Task: estimate the PBEsol+U result for monoclinic HfTiZr2O2 (Pm, no. 6).
Answer: density of states within about 0.4 eV of the Fermi energy 0.365 states/eV per atom

Task: estimate the DFT (r2SCAN) result for trigonal BaSc2S3(11-20) surface (P-3m1, no. 164) (3.8 Å thick film).
Answer: work function φ 2.1 eV

Task: estimate the DFT (LDA) result for monoclinic CaPdGe(010) surface (P21/c, no. 14) (5.7 Å thick film).
Answer: work function φ 3.4 eV

Q: What does HSEsol give for a substitutional In impurity at the Mo site (InMo) (next to 1 S, 2 Se and 3 Te) in monoclinic Mo3S2SeTe3 (Cm, no. 8) (1 out of 15) (remark: doubtful)?
A: The computed largest energy gap near the Fermi level is 0.736 eV and the computed energy separation between the highest filled and lowest empty states is 0.736 eV.

Task: estimate the hybrid DFT (HSE06) result for the (100) surface of Hf5N4 (I4/m) (10.6 Å film).
Answer: work function φ 2.7 eV

Q: What does hybrid DFT (HSE06) give for the neutral Al self-interstitial (Al(i)) in rhombohedral Zn13Al2 (R-3m, no. 166) (30-site supercell, μ_Al at the Al-rich limit) (remark: doubtful: it includes the strain energy of another functional's geometry)?
A: The E_f is 0.7 eV.

Task: estimate the r2SCAN+D3(BJ)-ATM result for a neutral Ta vacancy in TiHfTaSe6 (P1) (36-atom cell, from the pure elements) (remark: doubtful: it includes the strain energy of another functional's geometry).
Answer: E_f 3.5 eV

Q: What does hybrid DFT (HSE06) give for a neutral Hg interstitial in HgZn2SeTe2 (P1) (24-atom cell, from the pure elements) (remark: doubtful: it includes the strain energy of another functional's geometry)?
A: The E_f is 2.2 eV.

Task: estimate the r2SCAN+D3(BJ) result for monoclinic Sn2WMo2S10 (Cm, no. 8).
Answer: formation energy from the elements -0.6 eV/atom

Q: What does DFT-PBEsol give for triclinic Rb2AgPS4 (P-1, no. 2)?
A: The volume per atom is 27 Å^3/atom.

Task: estimate the OFR2 result for tetragonal CrNiRh2 (P4/mmm, no. 123) (remark: doubtful).
Answer: volume per atom 12 Å^3/atom

Q: What does DFT (r2SCAN) give for hexagonal Ti6SiC2 (P-6, no. 174)?
A: The formation energy from the elements is -0.6 eV/atom.

Task: estimate the HISS result for orthorhombic InGaNSb(100) surface (Pmn21, no. 31) (9.6 Å thick film) (remark: doubtful: this k-mesh is coarse for a metal).
Answer: VBM depth below vacuum 5.2 eV

Q: What does rev-vdW-DF2 give for tetragonal ZrTiPdIn(110) surface (P4mm, no. 99) (12.8 Å thick film)?
A: The work function φ is 4.2 eV.

Task: estimate the HISS result for tetragonal In4SbTe3 (I4/mmm, no. 139).
Answer: density of states within about 0.4 eV of the Fermi energy 0.300 states/eV per atom

Q: What does DFT-PBEsol give for neutral interstitial H (H(i)) in tetragonal SrPtAl6 (P4/mmm, no. 123) (32-atom supercell, referenced to the pure elements)?
A: The E_f is 0.5 eV.